B-diniobium pentoxide [C2/c, no. 15], Zr-for-Nb substitution; r²SCAN (remark: this charge state isn't settled); distance between Zr and its nearest neighbor O in the +1 charge state: 1.96 Å; Δr(Zr) from the lattice site, q = +1: 0.22 Å